* In3GaAs4 (P-4m2, No. 115), +0.75% biaxial strain in the (110) plane: LC-ωPBE atomic volume 25.6 A^3/atom
* GaAlN2 (P4/mmm, No. 123), +1% biaxial strain in the (100) plane: PBEsol+D3(BJ) atomic volume 8.8 A^3/atom